Calculated properties

Formula, Space group, System, Method, Remark, Result
Si2H6/chlorinated m-HfO2(-111) with 2.3 terminal + 6.9 bridging Cl nm⁻², -, "coverage 0.76 per nm², intact", r2SCAN+rVV10, -, "E_def,surf 0.00 eV; E(adsorbate in adsorbed geometry) − E(relaxed free adsorbate) 0.00 eV; adsorbate-surface interaction energy relative to the deformed fragments -0.29 eV; adsorption energy contribution from nonlocal vdW correlation -0.22 eV"
O vacancy with added 2 H near the interface of Hf0.5Zr0.5O2/SiO2 on Si(001), -, "0.1 Å into the amorphous Hf0.5Zr0.5O2 from interface 2, the first interface of SiO2 with Hf0.5Zr0.5O2", HISS, one site in one model; the defect moves or rebonds away from this site; includes a wider rearrangement of the stack; a lower state of another sort isn't counted; a lower structure may be missing; not checked against measurements, "defect passivation energy with chemical potentials set by H2 molecules (Fermi energy at Si midgap, negative if exothermic) -0.68 eV"
organosilicate glass (SiCOH) with one methyl group to each Si (modelled as Si22C22O33H66), -, "reaction Si-CH3 + HBr → Si-Br + CH4 of one molecule with one Si-CH3 bond, lowest found in a search over such bonds", rev-vdW-DF2 on r2SCAN+rVV10 geometries, the same calculation in r2SCAN+rVV10 missed its lab check on reaction energies; the glass is a bond-switching model, "energy change on reaction (starting from the free gas and the empty glass, by-product lost to the gas phase, negative if energetically favoured) -1.15 eV"
a Si dangling bond (backed by three N) near the interface of Si3N4 on the polar faces of Al0.25Ga0.75N, -, "5.1 Å into the amorphous Si3N4 from interface 2, the N face, (000-1), of Al0.25Ga0.75N against Si3N4, total charge 0, reaction: among the atoms of Si-H + NH3, a step that breaks Si-H, Si-H and N-H and forms Si-H, Si-H and H-N", r2SCAN+rVV10, one path at one site in one model; a more direct path may be much lower; not checked against measurements, barrier for the forward reaction 1.86 eV; reverse energy barrier 1.86 eV
Al(C2H5)3* + NiCl2* → Al(C2H5)3Cl* + NiCl* step on the (10-11) surface of Ni2Al3 with Al termination, -, -, harmonic transition-state theory on r2SCAN+rVV10//rev-vdW-DF2, the same calculation in rev-vdW-DF2 missed its lab check on barriers; a reactant or product has no intact minimum; further bonds break past the saddle, base-10 logarithm of the per-site reverse rate constant in s⁻¹ at 300 °C and unit coverages 6.6
cubic gallium phosphide, -, "substitutional Ti impurity at the Ga site (Ti_Ga), charge +1, atom: P with 1 Ti at 2.39 Å and 3 Ga at 2.39 Å, 2.4 Å from the defect", PBEsol ΔSCF on r2SCAN geometries, "such values missed their lab check, which had only other elements; one k-point can split like atoms by about 0.3 eV", P 2p binding energy shift with respect to the pristine bulk 0.14 eV
amorphous In-Ga-Zn oxide (In:Ga:Zn = 1:1:2), -, "H atom (neighbours Zn at 1.76 Å (which has 3 O), In at 2.02 Å (5 O), In at 2.37 Å (5 O); nearest O at 2.66 and 2.77 Å) at an O vacancy holding two H (charge +2; as one H on metal and a hydroxyl; the missing O was bonded to 2 In and 2 Zn; nearest metals Zn at 1.9 Å, In at 2.2 Å, In at 2.5 Å, Zn at 2.6 Å and Ga at 3.3 Å)", HSE06 on r2SCAN geometries, "such values missed their lab check, which had only other elements; a learned potential made the glass", NQCC C_Q for ²H 0.039 MHz; asymmetry parameter of the nuclear quadrupole interaction 0.19
gaseous SnCl(NH2)2, -, name: diamidochlorotin, G0W0@ωB97X-D3(BJ)//ωB97X-D3(BJ), not checked against measurements, "IE of occupied level 1, numbered from the top with degenerate levels merged 8.3 eV; IE of occupied level 2, numbered from the top with degenerate levels merged 9.8 eV; IE of occupied level 3, numbered from the top with degenerate levels merged 10.4 eV; IE of occupied level 4, numbered from the top with degenerate levels merged 10.5 eV; IE of occupied level 5, numbered from the top with degenerate levels merged 11.0 eV; IE of occupied level 6, numbered from the top with degenerate levels merged 11.4 eV"
pre-reactive complex for the protonolysis reaction Mo(NH2)F5 + NH3 → Mo(NH2)2F4 + HF in the gas phase, -, singlet, ωB97M-V//ωB97X-D3(BJ), not checked against measurements, "H_rel (298 K, separated reactants as zero) -68.2 kJ/mol"
cadmium selenide, "P63mc, #186", "Hg solute atom at an Cd lattice site near the I2 SF on (0001), charge 0", r2SCAN (VASP), not checked against measurements, "segregation energy at the site closest to the fault plane (negative = bound) -0.009 eV; change in the fault energy per 1% of sites (of the Cd sites, estimated for a dilute random solution) -0.2 mJ/m²"
"ZrSSe on ZrSe2 with the Se plane at the interface (Se-Zr-S upward), AbC CbA stacking", -, "sites lettered from the bottom, anions in capitals, strained to a common lattice", rev-vdW-DF2, not checked against measurements, potential step ΔV (upper minus lower vacuum) 72.5 mV
diamond-cubic germanium, "Fd-3m, #227", "defect pair of substitutional Bi and substitutional S (Bi_Ge–S_Ge), at the measured lattice, charge 0, spin 1/2, about Cs symmetry, nucleus: S with 3 Ge at 2.31 to 2.67 Å, part of the defect, 2.67 Å from the atom with the most spin", PBEsol on HSE06 geometries, this charge is never the stable one; sensitive to the k-mesh; the isotropic part lacks core polarization, isotropic component of the sulfur-33 hyperfine interaction 61.5 MHz; ³³S axial hyperfine coupling constant b (where A∥ = a + 2b) 9.12 MHz
amorphous In-Zn oxide (In:Zn = 1:2), -, "Zn atom (with a share of the trapped electrons; neighbours O at 1.92, 2.03 and 2.09 Å; nearest metal Zn at 2.58 Å; 1.6 Å from the defect) at an O vacancy (charge 0; the missing O was bonded to 3 In and 2 Zn; nearest metals Zn at 1.6 Å, In at 1.9 Å, In at 2.4 Å, Zn at 2.4 Å and In at 2.7 Å)", HSE06 ΔSCF on r2SCAN geometries, not checked against measurements; a learned potential made the glass; includes a lasting rearrangement of the glass, ΔBE(Zn 2p) relative to the Zn mean in the defect-free film -0.28 eV
ZB indium phosphide, -, "defect pair of a P-on-In antisite defect and an In vacancy (P_In–V_In), charge -1, atom: P with 4 P at 2.18 to 2.26 Å, part of the defect", PBEsol ΔSCF on r2SCAN geometries, "such values missed their lab check, which had only other elements; one k-point can split like atoms by about 0.3 eV", P 2p binding energy shift with respect to the pristine bulk 2.57 eV
α-quartz SiO2, P3221, "Cd on Si's site, charge +1, spin 3/2, about C1 symmetry, nucleus: Si with 4 O at 1.59 to 1.66 Å, 3.78 Å from the atom with the most spin", HSE06, "a lower, rearranged state exists; the isotropic part lacks core polarization", ²⁹Si isotropic hf coupling (Axx + Ayy + Azz)/3 11.7 MHz; anisotropic HF interaction constant b for ²⁹Si (defined by A∥ = a + 2b) -0.46 MHz
the reaction SiH2I2* → SiH2I* + I* on Si-terminated tetragonal WSi2(112) precovered with 9.6 CO per nm², -, 1.24 nm² cell, RPBE//rev-vdW-DF2, not checked against measurements; the surface itself rearranges; the layer rearranges into a lower form than its reference; an adsorbed state may be short-lived; the layer has a lower arrangement that the search missed; the search may have missed a lower arrangement of the layer; may include a further rebuilding of the surface; the layer is metastable, "reaction energy E_rxn, non-interacting separate adsorbates -1.02 eV"
bulk CaF2, Fm-3m, etch reaction CaF2(s) + TMEDA(g) → CaF2(TMEDA)(g) (TMEDA = tetramethylethylenediamine), HSE06-D3(BJ)//r2SCAN+rVV10, only r2SCAN+rVV10 has a lab check's verdict, total reaction energy per atom removed 2.83 eV
amorphous ZrB2 with one Zr atom replaced by Sb, -, mean over sites, RPBE on r2SCAN geometries, not checked against measurements; a learned potential made the glass; sites were chosen for an easy hop of the host's atom, vacancy exchange barrier with a neighboring Zr vacancy 0.97 eV
reaction 5 Ti(CH3CH(CH3)O)4(g) + 6 Si2Cl6(g) → Ti5Si3(s) + 9 SiCl4(g) + 20 CH3C(CH3)O(g) + 10 H2(g), -, -, RPBE//rev-vdW-DF2, "this method missed its lab check, putting depositions too far uphill", electronic contribution to the reaction energy 23.06 eV; Gibbs free energy change at 200 °C for gaseous reactants and products each at 1 bar -0.82 eV; Gibbs free energy change at 300 °C for gaseous reactants and products each at 1 bar -5.02 eV; Gibbs free energy change at 400 °C for gaseous reactants and products each at 1 bar -9.20 eV
near-interface O vacancy complexed with 2 H atoms at a-SiO2/β-Ga2O3(-201), -, 1.0 Å into the β-Ga2O3 from interface 1, r²SCAN, one site in one model; a metastable level in HSE06; the passivant doesn't stay bonded at the defect; its depth differs with its charge; the same calculation in HSE06 missed its lab check, (+2/+1) charge transition level above the VBM of β-Ga2O3 2.91 eV
H2 adsorbed on Al-terminated Al3Ta(110) precovered with 21.5 H per nm², -, 1.4 nm² cell, optB88-vdW//rev-vdW-DF2, the same calculation in rev-vdW-DF2 missed its lab check on clean surfaces; the layer is metastable, Ead (negative = bound) -0.11 eV; coverage-induced change in adsorption energy from the clean surface (positive if weaker) -0.04 eV
the reaction Mo((CH3)3CN)2(N(CH3)2)2* → Mo((CH3)3CN)2(CH3NCH2)(N(CH3)2)* + H* on Mo(110) precovered with 4.6 CN per nm², -, 1.75 nm² cell, harmonic transition-state theory on RPBE//rev-vdW-DF2, "the surface itself rearranges; the layer rearranges into a higher form than its reference, and a lower one may exist; the reactant is unbound in this method, so this means little", log10 k_fwd (s⁻¹) at 200 °C 8.1; log10 k_fwd (s⁻¹) at 300 °C 9.0; log10 k_fwd (s⁻¹) at 400 °C 9.7
gas-phase formation of Co(SiH3)Cl and SiH3Cl from CoCl2 and Si2H6 by silylation, -, -, ωB97X-D3(BJ), -, length of the newly formed Co–Si bond in the first product 2.40 Å; Mayer's bond order for the new cobalt-silicon bond in the first-listed product 0.96; Hirshfeld atomic charge of cobalt in product 1 0.44 e; Si-Cl bond length in the second product (bond formed by the reaction) 2.05 Å; Si–Cl Mayer bond order in the second product (new bond) 1.13; Si Hirshfeld charge (product 2) 0.34 e
gas-phase abstraction Sc(Me-amd)3 + OH → Sc(CH3NC(CH2)NCH3)(Me-amd)2 + H2O, -, "Me-amd: N,N'-dimethylacetamidinate", PBE0-D3(BJ)//ωB97X-D3(BJ), the same calculation in ωB97M-V missed its lab check on activation energies, activation enthalpy at 298 K relative to the separated reactants on the doublet surface -32.6 kJ/mol
a-In–Ga–Zn–O with cation ratio In:Ga:Zn = 3:1:1, -, "O atom (bonded to 1 In, 1 Ga and 1 Zn; 3.82 Å from the defect) at interstitial H (charge +1; as a hydroxyl; nearest metals In at 2.3 Å, In at 2.6 Å, In at 2.7 Å, In at 2.9 Å and In at 3.3 Å)", HSE06 on r2SCAN geometries, such values missed their lab check; a learned potential made the glass; includes a lasting rearrangement of the glass, NQCC C_Q for ¹⁷O 5.80 MHz
"Ca-substituted wurtzite GaN, 18.8% on cation sites, with 6.25% of N sites vacant to compensate", -, "stress-free, one quasi-random Ga39Ca9N45 cell", r2SCAN+rVV10, -, "Q_Bader(Ga), mean 1.61 e; Q_Bader(Ca), mean 1.45 e; Q_Bader(N), mean -1.68 e"
gallium antimonide, "F-43m, #216", "Ga recoil, bonded to 4 Sb, 144-atom cell at 0 K, kicked along [0.34 0.92 -1], 49° from pointing at a bonded neighbour, on a line that passes 1.1 Å from the Ga atom 4.2 Å ahead", r2SCAN molecular dynamics, not checked against measurements; from the kinematics of one head-on collision with a free atom, lowest Xe ion impact energy that can deliver the threshold recoil for any residual damage 7.29 eV; minimum incident electron energy to transfer the threshold displacement energy (any surviving defect) 179 keV
aqueous cleavage of the Si-O bond of Si(OH)2F-OH by two HF, -, "3 further explicit waters, etchant at 1 mol/L, its parts already together, associative path", ωB97M-V/SMD//B3LYP-D4, this method missed its lab check; the change with temperature is unreliable, Δ‡G at 80 °C (greatest increase from the reactants or any preceding local minimum) 54.8 kJ/mol; log10(k_Eyring/s⁻¹) per bond at 80 °C with 1 mol/L pre-associated etchant 4.8
MoSi2, I4/mmm, "Zr on Si's site, rich limits set by the pure elements or spontaneous vacancies, ignoring other compounds", PBEsol on r2SCAN geometries, not checked against measurements; may not be converged with the cell's size, dissolution energy of Zr from bulk Zr (Mo-rich) 1.30 eV; dissolution energy of Zr from bulk Zr (Si-rich) 2.20 eV
diamond cubic Si, Fd-3m, "Au on Si's site next to interstitial Cr, charge +1, spin 1, about C3v symmetry", HSE06, may be spin-contaminated, total gold spin population -0.33 electrons; total chromium spin population 3.71 electrons; total silicon spin population -1.38 electrons
F⁻-induced cleavage of the Si-C bond of SiF3-CH2OH in water (cluster model of an as-deposited or plasma-treated low-k film), -, "3 further explicit waters, etchant at 1 mol/L, associative path", ωB97M-V/C-PCM//B3LYP-D4, this method missed its lab check, Δ‡G at 25 °C (greatest increase from the reactants or any preceding local minimum) 121.7 kJ/mol; log10(k_Eyring/s⁻¹) per bond at 25 °C with 1 mol/L etchant -8.5
iridium, "Fm-3m, #225", "tin atoms randomly occupying iridium lattice sites, 5.8 per 100 lattice sites", PBEsol, -, N(EF) 0.90 states/(eV atom)